Relaxed structures from a DFT study of Si2H6 adsorbed on Si(111), with one CH3 on each top Si atom

They can include metastable forms and reference structures, such as a clean host or a free molecule. Learned potentials proposed many of the starting structures, and made any amorphous part.

A slab (C9H42Si56), relaxed in r2SCAN+rVV10 with the first 27 atoms held:
107
Lattice="11.531 0 0 -5.7655 9.9862 0 0 0 32" pbc="T T F"
H 1.919 1.111 5
H 5.762 1.111 5
H 9.606 1.111 5
H -0.003 4.44 5
H 3.841 4.44 5
H 7.684 4.44 5
H -1.925 7.769 5
H 1.919 7.769 5
H 5.762 7.769 5
Si 1.922 1.11 6.495
Si 5.766 1.11 6.495
Si 9.609 1.11 6.495
Si 0 4.438 6.495
Si 3.844 4.438 6.495
Si 7.687 4.438 6.495
Si -1.922 7.767 6.495
Si 1.922 7.767 6.495
Si 5.766 7.767 6.495
Si 0 0 7.28
Si 3.844 0 7.28
Si 7.687 0 7.28
Si -1.922 3.329 7.28
Si 1.922 3.329 7.28
Si 5.766 3.329 7.28
Si -3.844 6.657 7.28
Si 0 6.657 7.28
Si 3.844 6.657 7.28
Si -0.001 0.001 9.629
Si 3.843 0.001 9.629
Si 7.688 0.001 9.629
Si 1.921 3.329 9.629
Si 5.765 3.329 9.629
Si 9.608 3.328 9.629
Si -3.845 6.657 9.629
Si 0 6.657 9.629
Si 3.843 6.658 9.629
Si 0 2.219 10.416
Si 3.843 2.219 10.415
Si 7.687 2.219 10.416
Si -1.922 5.546 10.412
Si 1.922 5.548 10.415
Si 5.765 5.548 10.415
Si -3.844 8.877 10.412
Si 0.001 8.877 10.412
Si 3.844 8.877 10.416
Si -0.001 2.219 12.767
Si 3.843 2.218 12.765
Si 7.686 2.217 12.767
Si -1.923 5.544 12.76
Si 1.921 5.547 12.765
Si 5.764 5.547 12.765
Si -3.847 8.878 12.761
Si 0.002 8.877 12.76
Si 3.843 8.876 12.767
Si -1.922 7.766 13.538
Si 1.921 1.109 13.556
Si 5.764 1.108 13.556
Si 9.609 1.109 13.558
Si -0.001 4.438 13.557
Si 3.843 4.437 13.557
Si 7.687 4.437 13.556
Si 1.922 7.766 13.556
Si 5.766 7.765 13.557
C -1.912 7.759 15.444
C 1.927 1.105 15.462
C 5.761 1.104 15.463
C 9.61 1.112 15.464
C -0.001 4.443 15.464
C 3.844 4.438 15.463
C 7.689 4.442 15.461
C 1.92 7.769 15.462
C 5.774 7.77 15.463
H 2.536 0.287 15.849
H 8.091 5.38 15.849
H -1.297 6.938 15.818
H -2.923 7.635 15.839
H -1.505 8.694 15.835
H 6.181 8.706 15.849
H 6.363 0.282 15.855
H 10.217 0.294 15.857
H 0.917 0.986 15.858
H 4.747 0.991 15.851
H 8.598 0.997 15.856
H 2.333 2.039 15.855
H 6.169 2.037 15.857
H 10.016 2.047 15.853
H 0.6 3.621 15.857
H 4.45 3.619 15.854
H 8.302 3.629 15.855
H -1.014 4.337 15.856
H 2.832 4.324 15.855
H 6.678 4.322 15.854
H 0.412 5.375 15.853
H 4.252 5.373 15.852
H 2.526 6.95 15.855
H 6.384 6.954 15.855
H 0.908 7.653 15.853
H 4.764 7.654 15.859
H 2.326 8.704 15.852
H -2.152 5.672 18.149
H -0.055 6.856 18.218
H -3.824 8.643 18.15
H -1.723 9.821 18.22
Si -1.38 6.714 18.873
Si -2.533 8.761 18.875
H -1.161 6.247 20.267
H -2.818 9.19 20.268

A slab (C9H42Si56), relaxed in r2SCAN+rVV10 with the first 27 atoms held:
107
Lattice="11.531 0 0 -5.7655 9.9862 0 0 0 32" pbc="T T F"
H 1.919 1.111 5
H 5.762 1.111 5
H 9.606 1.111 5
H -0.003 4.44 5
H 3.841 4.44 5
H 7.684 4.44 5
H -1.925 7.769 5
H 1.919 7.769 5
H 5.762 7.769 5
Si 1.922 1.11 6.495
Si 5.766 1.11 6.495
Si 9.609 1.11 6.495
Si 0 4.438 6.495
Si 3.844 4.438 6.495
Si 7.687 4.438 6.495
Si -1.922 7.767 6.495
Si 1.922 7.767 6.495
Si 5.766 7.767 6.495
Si 0 0 7.28
Si 3.844 0 7.28
Si 7.687 0 7.28
Si -1.922 3.329 7.28
Si 1.922 3.329 7.28
Si 5.766 3.329 7.28
Si -3.844 6.657 7.28
Si 0 6.657 7.28
Si 3.844 6.657 7.28
Si 0 0 9.628
Si 3.842 0 9.628
Si 7.687 0 9.629
Si -1.923 3.329 9.629
Si 1.921 3.328 9.629
Si 5.765 3.328 9.629
Si -3.844 6.657 9.629
Si -0.001 6.657 9.629
Si 3.843 6.657 9.628
Si 0 2.219 10.414
Si 3.844 2.219 10.416
Si 7.687 2.219 10.415
Si -1.922 5.548 10.414
Si 1.922 5.546 10.412
Si 5.765 5.547 10.414
Si -3.844 8.876 10.415
Si -0.001 8.877 10.412
Si 3.844 8.877 10.412
Si -0.001 2.217 12.764
Si 3.844 2.218 12.766
Si 7.687 2.218 12.765
Si -1.923 5.547 12.764
Si 1.921 5.544 12.761
Si 5.766 5.546 12.764
Si -3.843 8.876 12.765
Si -0.003 8.877 12.761
Si 3.844 8.876 12.761
Si 1.92 7.765 13.542
Si 1.922 1.109 13.557
Si 5.766 1.108 13.557
Si 9.609 1.107 13.555
Si 0 4.436 13.553
Si 3.844 4.438 13.556
Si 7.688 4.437 13.556
Si -1.921 7.765 13.556
Si 5.766 7.765 13.553
C 1.93 7.772 15.447
C 1.923 1.109 15.463
C 5.768 1.108 15.463
C 9.612 1.106 15.461
C 0.002 4.442 15.458
C 3.843 4.443 15.462
C 7.689 4.438 15.462
C -1.915 7.768 15.462
C 5.765 7.762 15.459
H 10.221 0.287 15.849
H 0.404 5.382 15.842
H 6.375 6.945 15.849
H 2.557 6.965 15.832
H 4.753 7.64 15.846
H 2.325 8.717 15.825
H 2.531 0.291 15.853
H 6.375 0.289 15.855
H 0.911 0.993 15.854
H 4.756 0.994 15.855
H 8.602 0.987 15.856
H 2.328 2.045 15.853
H 6.175 2.043 15.853
H 10.018 2.041 15.852
H 0.615 3.631 15.853
H 4.448 3.626 15.857
H 8.293 3.617 15.852
H -1.008 4.323 15.852
H 2.83 4.331 15.852
H 6.677 4.325 15.853
H 4.249 5.379 15.851
H 8.098 5.372 15.852
H -1.308 6.948 15.852
H 0.925 7.64 15.852
H -2.926 7.654 15.857
H -1.506 8.702 15.851
H 6.164 8.698 15.854
H 1.755 5.63 17.954
H 3.9 8.788 17.957
H 1.605 9.147 18.612
Si 2.869 8.453 18.971
H 3.848 5.436 19.135
Si 2.54 6.14 19.107
H 3.33 8.962 20.288
H 1.802 5.814 20.354

A slab (C9H42Si56), relaxed in r2SCAN+rVV10 with the first 27 atoms held:
107
Lattice="11.531 0 0 -5.7655 9.9862 0 0 0 32" pbc="T T F"
H 1.919 1.111 5
H 5.762 1.111 5
H 9.606 1.111 5
H -0.003 4.44 5
H 3.841 4.44 5
H 7.684 4.44 5
H -1.925 7.769 5
H 1.919 7.769 5
H 5.762 7.769 5
Si 1.922 1.11 6.495
Si 5.766 1.11 6.495
Si 9.609 1.11 6.495
Si 0 4.438 6.495
Si 3.844 4.438 6.495
Si 7.687 4.438 6.495
Si -1.922 7.767 6.495
Si 1.922 7.767 6.495
Si 5.766 7.767 6.495
Si 0 0 7.28
Si 3.844 0 7.28
Si 7.687 0 7.28
Si -1.922 3.329 7.28
Si 1.922 3.329 7.28
Si 5.766 3.329 7.28
Si -3.844 6.657 7.28
Si 0 6.657 7.28
Si 3.844 6.657 7.28
Si 0 0.001 9.629
Si 3.842 0.001 9.629
Si 7.687 0.001 9.629
Si -1.922 3.329 9.629
Si 1.922 3.329 9.628
Si 5.765 3.329 9.629
Si -3.844 6.658 9.629
Si -0.001 6.658 9.629
Si 3.844 6.658 9.629
Si 0 2.22 10.415
Si 3.844 2.219 10.415
Si 7.687 2.22 10.415
Si -1.922 5.548 10.415
Si 1.922 5.548 10.413
Si 5.766 5.548 10.414
Si -3.843 8.877 10.416
Si -0.001 8.878 10.413
Si 3.845 8.877 10.412
Si 0 2.218 12.765
Si 3.843 2.218 12.766
Si 7.687 2.219 12.765
Si -1.922 5.547 12.765
Si 1.921 5.545 12.762
Si 5.766 5.547 12.764
Si -3.843 8.876 12.767
Si -0.003 8.877 12.762
Si 3.845 8.877 12.761
Si 1.921 7.767 13.543
Si 1.922 1.109 13.558
Si 5.766 1.109 13.557
Si 9.609 1.109 13.554
Si 0 4.437 13.555
Si 3.845 4.438 13.554
Si 7.688 4.437 13.556
Si -1.921 7.766 13.558
Si 5.766 7.766 13.555
C 1.924 7.768 15.448
C 1.923 1.11 15.464
C 5.768 1.11 15.463
C 9.614 1.107 15.46
C 0.002 4.442 15.461
C 3.843 4.44 15.46
C 7.688 4.44 15.463
C -1.916 7.768 15.465
C 5.76 7.763 15.462
H 10.225 0.29 15.847
H 2.829 4.322 15.848
H 0.405 5.38 15.848
H 2.549 6.959 15.831
H 0.916 7.631 15.842
H 4.745 7.646 15.845
H 2.315 8.71 15.837
H 2.53 0.292 15.855
H 6.371 0.289 15.855
H 0.91 0.994 15.855
H 4.755 0.999 15.855
H 8.603 0.985 15.855
H 2.328 2.046 15.854
H 6.178 2.044 15.852
H 10.017 2.042 15.851
H 0.613 3.629 15.856
H 4.45 3.624 15.854
H 8.294 3.621 15.855
H -1.01 4.324 15.854
H 6.676 4.327 15.854
H 4.244 5.377 15.852
H 8.096 5.375 15.851
H -1.311 6.948 15.856
H 6.364 6.944 15.856
H -2.928 7.657 15.858
H -1.506 8.702 15.853
H 6.161 8.698 15.858
H 2.023 5.536 17.95
H 3.698 8.968 17.957
H 0.58 7.344 18.637
Si 1.815 6.59 18.974
H 4.921 7.236 19.104
Si 3.661 8.022 19.1
H 1.617 5.926 20.289
H 3.593 8.812 20.357

A slab (C9H42Si56), relaxed in r2SCAN+rVV10 with the first 27 atoms held:
107
Lattice="11.531 0 0 -5.7655 9.9862 0 0 0 32" pbc="T T F"
H 1.919 1.111 5
H 5.762 1.111 5
H 9.606 1.111 5
H -0.003 4.44 5
H 3.841 4.44 5
H 7.684 4.44 5
H -1.925 7.769 5
H 1.919 7.769 5
H 5.762 7.769 5
Si 1.922 1.11 6.495
Si 5.766 1.11 6.495
Si 9.609 1.11 6.495
Si 0 4.438 6.495
Si 3.844 4.438 6.495
Si 7.687 4.438 6.495
Si -1.922 7.767 6.495
Si 1.922 7.767 6.495
Si 5.766 7.767 6.495
Si 0 0 7.28
Si 3.844 0 7.28
Si 7.687 0 7.28
Si -1.922 3.329 7.28
Si 1.922 3.329 7.28
Si 5.766 3.329 7.28
Si -3.844 6.657 7.28
Si 0 6.657 7.28
Si 3.844 6.657 7.28
Si 0 -0.001 9.628
Si 3.842 0 9.628
Si 7.686 -0.001 9.628
Si 1.921 3.327 9.629
Si 5.765 3.327 9.629
Si 9.608 3.328 9.629
Si -0.001 6.657 9.629
Si 3.843 6.656 9.628
Si 7.686 6.657 9.629
Si -0.001 2.218 10.415
Si 3.843 2.218 10.416
Si 7.687 2.218 10.415
Si -1.923 5.547 10.414
Si 1.921 5.546 10.412
Si 5.765 5.546 10.415
Si -3.844 8.875 10.415
Si -0.001 8.876 10.412
Si 3.844 8.876 10.411
Si -0.002 2.214 12.765
Si 3.843 2.216 12.767
Si 7.686 2.215 12.765
Si -1.923 5.545 12.764
Si 1.92 5.542 12.761
Si 5.764 5.544 12.764
Si -3.843 8.873 12.765
Si -0.003 8.875 12.761
Si 3.844 8.873 12.76
Si 1.921 7.763 13.54
Si 1.921 1.106 13.557
Si 5.765 1.106 13.557
Si 9.608 1.104 13.556
Si -0.002 4.433 13.553
Si 3.843 4.436 13.557
Si 7.687 4.434 13.556
Si -1.921 7.763 13.556
Si 5.766 7.763 13.553
C 1.932 7.771 15.445
C 1.921 1.106 15.463
C 5.768 1.105 15.463
C 9.61 1.101 15.462
C 0.001 4.439 15.458
C 3.84 4.441 15.464
C 7.688 4.434 15.462
C -1.915 7.764 15.463
C 5.765 7.76 15.458
H 0.403 5.378 15.843
H 6.375 6.943 15.849
H 2.555 6.964 15.832
H 0.926 7.643 15.849
H 4.752 7.637 15.846
H 2.329 8.716 15.82
H 2.528 0.288 15.854
H 6.375 0.286 15.854
H 10.214 0.28 15.851
H 0.909 0.989 15.854
H 4.756 0.989 15.856
H 8.598 0.986 15.856
H 2.326 2.042 15.854
H 6.175 2.039 15.854
H 10.018 2.034 15.855
H 0.614 3.627 15.853
H 4.443 3.621 15.859
H 8.294 3.614 15.852
H -1.01 4.32 15.852
H 2.826 4.331 15.854
H 6.676 4.321 15.853
H 4.249 5.376 15.853
H 8.097 5.368 15.852
H -1.308 6.945 15.852
H -2.926 7.65 15.857
H -1.507 8.699 15.851
H 6.163 8.696 15.853
H 1.684 5.74 17.971
H 3.935 8.696 18.038
H 1.647 9.392 18.376
Si 2.763 8.592 18.944
Si 2.133 6.361 19.243
H 3.281 5.579 19.769
H 1.019 6.28 20.223
H 3.136 9.174 20.26
